PBE+D3(BJ) predicts that AlB3N3P in P3m1 (at 1 GPa) has a volume of 8.2 Å³ per atom. PET-OMAD-S (machine-learned potential) gives InAlN2 in P3m1 a volume of 12.9 Å³ per atom. PBE predicts that Co2Pt2PdNi in C2/m (-0.5% (001) biaxial strain) has a volume of 13.3 Å³ per atom. PBE+D3(BJ) predicts that NbW3Se8 in Imm2 (+1% (010) biaxial strain) has a volume of 20.4 Å³ per atom.